HfO2 (Pca21), Si on Hf's site next to interstitial O, charge -1, spin 1/2, about C1 symmetry, nucleus: O with 1 O at 1.98 Å and 3 Hf at 2.03 to 2.19 Å, 1.98 Å from the atom with the most spin; HSE06 (remark: this charge is never the stable one; the electron may be partly the host's own); p-projected spin magnetization within the atom's PAW sphere 0.399 electrons
amorphous InGaZnO_x (In/Ga/Zn molar ratio 2/3/1), O atom (bonded to 2 In, 1 Ga and 1 Zn at 1.93 to 2.19 Å), defect-free quenched configuration #3; r2SCAN with semicore states (remark: such values missed their lab check; a learned potential made the glass); electric quadrupole coupling constant C_Q of the O-17 nucleus -2.63 MHz